compound, symmetry, system, functional, lattice thermal conductivity (κ_l) along [100] [W/mK], lattice thermal conductivity along the b axis [W/mK], lattice thermal conductivity along the c axis [W/mK]
Sr3CaMnO6, R-3c, at 600 K, r2SCAN+U, 2.9, 2.9, 4.4